Crystal, Symmetry, Case, Theory, "Calculated direct gap Eg,dir [eV]", Hole effective mass (harmonic mean over directions) [m₀]
ZnTlGaSe2Te2, C2, on the lattice of ZnInGaSe2Te2, HSE03, 0.896, 0.203